1. VSn3S7Se (space group P3m1), -2% biaxial strain in the (0001) plane: rev-vdW-DF2 length of lattice vector a 3.550 Å, c 23.80 Å, mass per unit volume 4.542 g/cm³, mean NN distance 2.535 Å, minimum distance from Sn to its nearest neighbors 2.557 Å, d_max from Sn to its first coordination shell 2.668 Å
2. PbZnSe2 (space group R-3m), -1.2% biaxial strain in the (0001) plane: revPBE+D3(BJ) (remark: without LO-TO splitting) top zone-centre optical mode 171 cm-1